Computed values

With HSE06+D3(BJ), we obtain for TaS2 in R-3m (-2.4% uniaxial strain along [1-100]) a density of electronic states g(E) within roughly 0.2 eV on either side of the Fermi level of 0.373 states/eV per atom, a mean carrier speed at the Fermi energy of 6.903 10⁵ m/s, an energy difference ΔE with respect to the unstrained lattice of 6.887 meV/atom and a uniaxial normal stress (compression negative) of -4.973 GPa.
Calculations on TiTaNbIr in F-43m (-0.5% biaxial strain in the (001) plane) with DFT-PBEsol yield a density of electronic states g(E) within roughly 0.2 eV on either side of the Fermi level of 0.728 states/eV per atom, a mean carrier speed at the Fermi energy of 3.736 10⁵ m/s, an energy difference ΔE with respect to the unstrained lattice of 0.932 meV/atom and an average in-plane stress (tensile positive) of -1.988 GPa.
With DFT-PBEsol, we obtain for Ir₂Rh₂Cu in Cm, #8 a density of electronic states g(E) within roughly 0.2 eV on either side of the Fermi level of 0.976 states/eV per atom.
Calculations on HfTi₃Zn₂ in P-3m1, #164 (using the HfTi₃Al₂ cell parameters) with DFT (LDA) yield a density of electronic states g(E) within roughly 0.2 eV on either side of the Fermi level of 1.653 states/eV per atom and a highest spin moment of any atom of 0.000 μB.
With DFT (LDA), we obtain for Hf₃Te₂ in I4/mmm, #139 a density of electronic states g(E) within roughly 0.2 eV on either side of the Fermi level of 0.534 states/eV per atom.
With DFT-r2SCAN, we obtain for CaTiIr in P4/nmm, #129 a density of electronic states g(E) within roughly 0.2 eV on either side of the Fermi level of 1.169 states/eV per atom, a ħω_p (directional average) of 2.953 eV, a ħω_p,ab of 3.373 eV, an intraband plasma frequency ωp (E ∥ c) of 1.845 eV, a bulk resistivity × MFP, directional mean of 14.75 10⁻¹⁶ Ω m² and an ab-plane ρ × λ of 11.49 10⁻¹⁶ Ω m².
With HISS+SOC, we obtain for Mg₄RhPd₂Au in R-3m, #166 (uniaxial strain ∥ [0001]: -1%) a density of electronic states g(E) within roughly 0.2 eV on either side of the Fermi level of 0.350 states/eV per atom, an energy difference ΔE with respect to the unstrained lattice of 0.898 meV/atom and a uniaxial normal stress (compression negative) of -1.716 GPa.
Calculations on Be2Ti in P6/mmm with DFT-PBEsol yield a density of electronic states g(E) within roughly 0.2 eV on either side of the Fermi level of 0.678 states/eV per atom, a mean carrier speed at the Fermi energy of 3.614 10⁵ m/s, a ħω_p (directional average) of 4.676 eV, a ħω_p,ab of 4.405 eV, an intraband plasma frequency ωp (E ∥ c) of 5.176 eV and a bulk resistivity × MFP, directional mean of 8.882 10⁻¹⁶ Ω m².
Calculations on Au₃AgZn₄ in R-3m, #166 (P = 10 GPa) with DFT-PBEsol yield a density of electronic states g(E) within roughly 0.2 eV on either side of the Fermi level of 0.229 states/eV per atom.
Calculations on SnPtS₂Se₂ in P-3m1, #164 (biaxial ε∥ = +1%, (0001) plane) with rVV10 yield a density of electronic states g(E) within roughly 0.2 eV on either side of the Fermi level of 0.164 states/eV per atom, an energy difference ΔE with respect to the unstrained lattice of 1.715 meV/atom and an average in-plane stress (tensile positive) of 1.197 GPa.
Calculations on TiCu2Ni2 in I4/mmm (on the lattice of TiCu2Al2) with DFT-r2SCAN yield a density of electronic states g(E) within roughly 0.2 eV on either side of the Fermi level of 0.837 states/eV per atom, a spin polarization near the Fermi level of -19.24 % and a highest spin moment of any atom of 0.815 μB.
Calculations on Sr₂AuCu in Amm2, #38 with LAK yield a density of electronic states g(E) within roughly 0.2 eV on either side of the Fermi level of 0.552 states/eV per atom and a mean carrier speed at the Fermi energy of 5.149 10⁵ m/s.
Calculations on MgTiCuZn in F-43m, #216 with HISS yield a density of electronic states g(E) within roughly 0.2 eV on either side of the Fermi level of 0.373 states/eV per atom, a mean carrier speed at the Fermi energy of 6.031 10⁵ m/s, a Hill shear modulus of 55.02 GPa, a Young's modulus E in the Hill approximation of 139.2 GPa, a C11 of 142.1 GPa and a C12 of 76.74 GPa.
With AM05, we obtain for SrCaAu₂Zn in Imm2, #44 (uniaxial strain ∥ [001]: +2%) a density of electronic states g(E) within roughly 0.2 eV on either side of the Fermi level of 0.484 states/eV per atom, an energy difference ΔE with respect to the unstrained lattice of 2.127 meV/atom and a uniaxial normal stress (compression negative) of 1.110 GPa.
With AM05, we obtain for Cu2Sb-type MnAlGe (uniaxial strain ∥ [001]: +2%) a density of electronic states g(E) within roughly 0.2 eV on either side of the Fermi level of 0.417 states/eV per atom, a spin polarization near the Fermi level of 12.72 % and a highest spin moment of any atom of 2.216 μB. Experiment gives unstrained MnAlGe (Cu2Sb type, P4/nmm) an ordered moment of 1.7 μB (for Mn, M(I) site).
Calculations on ZnPbAs₂ in I-42d, #122 (P = 2 GPa) with optB88-vdW yield a density of electronic states g(E) within roughly 0.2 eV on either side of the Fermi level of 0.078 states/eV per atom.
With DFT (LDA), we obtain for VWIr₂ in Cmmm, #65 a density of electronic states g(E) within roughly 0.2 eV on either side of the Fermi level of 0.777 states/eV per atom and a mean carrier speed at the Fermi energy of 4.941 10⁵ m/s.
With DFT-HSE06, we obtain for TeOBr₂I₂ in C2/m, #12 (using the WOBr₂I₂ cell parameters) a density of electronic states g(E) within roughly 0.2 eV on either side of the Fermi level of 0.474 states/eV per atom.
With BEEF-vdW, we obtain for SrCaAu₂Sn₂ in P-3m1, #164 a density of electronic states g(E) within roughly 0.2 eV on either side of the Fermi level of 0.366 states/eV per atom.
Calculations on YAuZnAl2 in I4mm (on the lattice of YCuZnAl2) with DFT-HSE06 yield a density of electronic states g(E) within roughly 0.2 eV on either side of the Fermi level of 0.294 states/eV per atom.
Calculations on Sc₃HfAl₂C₂ in P3m1, #156 with DFT (LDA) yield a density of electronic states g(E) within roughly 0.2 eV on either side of the Fermi level of 0.662 states/eV per atom.
Calculations on YIr₂Ga₂ in I4/mmm, #139 with DFT-HSE06 yield a density of electronic states g(E) within roughly 0.2 eV on either side of the Fermi level of 0.343 states/eV per atom.
Calculations on TiMo₅Ir₂ in P-4m2, #115 with DFT-HSE06 yield a density of electronic states g(E) within roughly 0.2 eV on either side of the Fermi level of 0.632 states/eV per atom.
With HSEsol, we obtain for RuRh₂Pt in I-4m2, #119 a density of electronic states g(E) within roughly 0.2 eV on either side of the Fermi level of 0.855 states/eV per atom and a mean carrier speed at the Fermi energy of 5.992 10⁵ m/s.
Calculations on MoPtNi₂ in I-4m2, #119 with DFT-r2SCAN yield a density of electronic states g(E) within roughly 0.2 eV on either side of the Fermi level of 0.750 states/eV per atom, a mean carrier speed at the Fermi energy of 3.205 10⁵ m/s, a ħω_p (directional average) of 4.246 eV, a ħω_p,ab of 4.866 eV, an intraband plasma frequency ωp (E ∥ c) of 2.592 eV and a bulk resistivity × MFP, directional mean of 10.00 10⁻¹⁶ Ω m².
Calculations on CaCuIn₂ in Cmcm, #63 (P = 2 GPa) with DFT-r2SCAN yield a density of electronic states g(E) within roughly 0.2 eV on either side of the Fermi level of 0.274 states/eV per atom.
Calculations on KNaTl₂Si₂ in P4mm, #99 with DFT-r2SCAN (remark: doubtful) yield a density of electronic states g(E) within roughly 0.2 eV on either side of the Fermi level of 0.251 states/eV per atom.
Calculations on Ti3Te in Pm-3n with HSE12s yield a density of electronic states g(E) within roughly 0.2 eV on either side of the Fermi level of 1.272 states/eV per atom.
Calculations on Ti₂W₂GeSi in P4mm, #99 with DFT-PBEsol yield a density of electronic states g(E) within roughly 0.2 eV on either side of the Fermi level of 0.676 states/eV per atom, a ħω_p (directional average) of 4.177 eV, a ħω_p,ab of 4.679 eV, an intraband plasma frequency ωp (E ∥ c) of 2.928 eV, a bulk resistivity × MFP, directional mean of 11.82 10⁻¹⁶ Ω m² and an ab-plane ρ × λ of 10.04 10⁻¹⁶ Ω m².
Calculations on Sc₄NSe₃ in Cmmm, #65 with DFT-HSE06 yield a density of electronic states g(E) within roughly 0.2 eV on either side of the Fermi level of 0.360 states/eV per atom.
With DFT-PBEsol, we obtain for ZrIrCu in Cmcm, #63 a density of electronic states g(E) within roughly 0.2 eV on either side of the Fermi level of 0.581 states/eV per atom, a Hill shear modulus of 69.23 GPa, a Young's modulus E in the Hill approximation of 185.5 GPa, a VRH Poisson's ratio of 0.340, a polycrystalline longitudinal sound velocity of 4.879 km/s and a transverse sound velocity vt of the polycrystalline aggregate of 2.404 km/s.
With PBEsol+SOC, we obtain for Dy₂CuAu in Fm-3m, #225 a density of electronic states g(E) within roughly 0.2 eV on either side of the Fermi level of 3.948 states/eV per atom, a highest spin moment of any atom of 4.502 μB and a largest absolute orbital contribution to an atom's magnetic moment of 2.893 μB.